Computed values

formula	symmetry	system	experimental value	method	remark	result
Ca$_3$Cd$_8$Pt$_4$	No. 225	-	-	r2SCAN	-	magnetization M 0.00 μB/atom
Cu$_3$S$_2$Se$_2$Ta	No. 35	-	-	r2SCAN	-	ε$_∞$ (r2SCAN) 6.22
Sr3La4O9	Cc	-	-	Boltzmann equation in r2SCAN	-	Wigner coherence term as a fraction of the total lattice thermal conductivity at 300 K (r2SCAN, Boltzmann transport) 26.78 %; κ$_{ph}$ anisotropy ratio (max/min, 300 K, r2SCAN-BTE) 1.05; κ$_{lat}$ along the lowest-conductivity axis (T = 300 K, r²SCAN) 2.33 W/mK; r2SCAN Boltzmann-equation mean phonon linewidth relative to frequency at 300 K 3.37 %; mean κ$_{lat}$ at T = 300 K obtained by solving the phonon Boltzmann equation with r2SCAN force constants 2.40 W/mK
Bi$_3$O$_7$Ru	No. 20	-	-	r2SCAN	-	TDDFT absorption depth at 30.4 nm 14.5 nm; TDDFT absorption depth at 58.4 nm 11.5 nm; reflectivity at 30.4 nm (TDDFT) 0.75 %; reflectivity at 58.4 nm (TDDFT) 7.2 %
AuBi$_2$	No. 139	-	-	G₀W₀@r2SCAN	-	inelastic lifetime τ of 2 eV electrons in the G0W0 approximation 7.7 fs; inelastic mean free path (IMFP) of 2 eV electrons from G₀W₀ 7.6 nm; inelastic mean free path (IMFP) of 5 eV electrons from G₀W₀ 2.1 nm; hot-hole lifetime at 2 eV (G0W0) 8.8 fs; inelastic scattering length of holes at 2 eV in the G0W0 approximation 6.3 nm
Cd$_5$OS$_4$	No. 82	-	-	HSE06	-	theoretical VBM–CBM gap 1.72 eV
AlNaS$_4$Zn$_2$	No. 121	-	-	HSE06	-	lattice thermal conductivity κ$_a$ at 300 K (Boltzmann transport, HSE06 hybrid functional) 6.75 W/mK; lattice thermal conductivity along the b axis at 300 K from the Boltzmann transport equation with HSE06 6.75 W/mK; κ$_L$ along c at 300 K (HSE06, phonon BTE) 6.01 W/mK; HSE06 BTE mean free path Λ$_{50}$ at 50% thermal conductivity accumulation at 300 K 85.2 nm; Tr(κ$_L$)/3 of the isotope-pure crystal at 300 K from the phonon Boltzmann equation with HSE06 6.60 W/mK; relative contribution of four-phonon processes to the scattering of heat-carrying modes at 300 K, from the Boltzmann transport equation with HSE06 11.1 %
O$_{12}$Sb$_5$Tm$_3$	No. 217	-	-	r2SCAN	-	density 7.15 g/cm^3; energy relative to competing phases -41 meV per atom
O$_5$ScTi$_2$(11$\bar{2}$)	No. 15	-	-	r2SCAN	-	workfunction 3.85 eV
CaNb4O6	P4/mmm	-	-	r2SCAN	-	modulus of rigidity (G) 98 GPa; Young's modulus E 254 GPa
MgO$_9$Ti$_4$	No. 12	-	-	Boltzmann equation in r2SCAN	-	Wigner coherence term as a fraction of the total lattice thermal conductivity at 300 K (r2SCAN, Boltzmann transport) 36.97 %; r2SCAN Boltzmann-equation mean phonon linewidth relative to frequency at 300 K 6.09 %; isotropic average of the lattice thermal conductivity at 300 K at the r2SCAN level 3.44 W/mK
BaZnIn	Pnma	-	-	r2SCAN	-	density 6.06 g/cm^3; energy relative to competing phases 45 meV per atom; cohesive energy 2.39 eV atom⁻¹; D(E$_F$) 0.78 per eV per atom
MoO3	Pbcn	(102) surface	-	PBEsol	-	E$_{surf}$ 0.37 J/m²
CuZn2GaS4	I-42m	-	-	r2SCAN+rVV10	-	density 4.32 g/cm^3; energy relative to competing phases 3 meV per atom; cohesive energy 3.69 eV atom⁻¹
CaS$_2$Se$_2$Y$_2$	No. 62	-	-	DD-RSH-CAM with spin-orbit coupling	-	theoretical DD-RSH-CAM direct–fundamental gap difference E$_g$,dir − E$_g$ 0.00 eV
L21 MgNi$_2$Sb	-	-	-	r2SCAN	-	r2SCAN electron-phonon resistivity at 300 K in the lowest-resistivity direction 19.32 μΩ-cm; ratio of the largest to the smallest principal resistivity calculated with r2SCAN 1.00; ρ$_{ph}$(77 K) from Ziman's formula with r2SCAN 4.05 μΩ-cm; phonon-limited temperature coefficient of resistivity α (r2SCAN, 300 K) 0.345 % per K; Drude relaxation time at 300 K (r2SCAN) 7.7 fs; plasma energy ħω_p (r2SCAN) 5.72 eV
AlNZr$_2$ MAX phase(21$\bar{3}$0)	-	-	-	PBEsol	-	E$_{surf}$ 2.00 J/m²
Cd$_2$O$_4$Ti	No. 95	-	-	HSE06	-	heat of formation -1.99 eV atom⁻¹
O$_{11}$Te$_4$Y$_2$	No. 15	-	-	PBE0	-	theoretical VBM–CBM gap 5.46 eV
Ca2FeMoO6	P21/c	(10-1) surface	-	r2SCAN	-	E$_{surf}$ 1.08 J/m²
BMnO$_3$	No. 15	-	-	r2SCAN+U	-	compression modulus 160 GPa
BBaBiO$_4$	No. 62	-	-	r2SCAN with independent particles and HSE06's gap, at 589 nm	-	birefringence at 589 nm (if below the direct band gap) 0.113; sub-direct-gap refractive index n(589 nm) 1.97
AsCo$_2$Ge(100)	No. 14	spin-paired calculation	-	PBEsol	-	workfunction 4.79 eV
PaN	Fm-3m	-	-	the Boltzmann equation for a metal (on r2SCAN's electron-phonon coupling, with PBEsol's spin-orbit correction)	-	r2SCAN electron mean free path at 300 K, including any spin-orbit correction 22.9 nm; ρ$_{ph}$(300 K) 6.30 μΩ-cm; ρ(300 K) for 8 nm × 8 nm wire (r2SCAN, SOC-corrected where applicable) 18.0 μΩ-cm; electron transport relaxation time τ$_{tr}$ at 300 K (Drude model, r2SCAN, incl. any SOC correction) 43.6 fs; r2SCAN electrical resistivity anisotropy ratio (max/min, including any SOC correction) 1.00; phonon-limited resistivity at 300 K along the most conductive direction (r2SCAN, with any spin-orbit correction) 6.30 μΩ-cm
zinc-blende GaP	-	-	smallest direct gap 2.9 eV (0 K)	HSE06	-	theoretical E$_g$^dir 2.87 eV
MgO$_3$Zn$_2$	No. 36	-	-	r2SCAN	-	density 4.75 g/cm^3; energy relative to competing phases 34 meV per atom; cohesive energy 4.23 eV atom⁻¹
Ag$_3$PS$_4$(010)	No. 31	-	-	r2SCAN+rVV10	-	VBM depth below vacuum 5.63 eV
LiNaO$_4$Zn$_3$(010)	No. 8	-	-	r2SCAN	-	E$_{surf}$ 1.01 J/m²
Al$_5$O$_8$Zn(311)	No. 216	-	-	r2SCAN	perhaps lowered by a distortion	E$_{surf}$ 0.03 J/m²
As$_3$Cu$_2$Gd$_2$O(104)	No. 129	-	-	r2SCAN	-	workfunction 4.18 eV
Ag$_2$In$_2$S$_3$Te	No. 5	-	-	r2SCAN+rVV10	-	largest eigenvalue of κ$_{lat}$ (r2SCAN, phonon BTE, T = 300 K) 0.71 W/mK
CuGa3P2Se2	P-4m2	temperature: 600, bands: hse06, carriers: holes, doping: 19	-	perturbation theory (r2SCAN)	-	high-frequency dielectric constant used as input to AMSET 9.4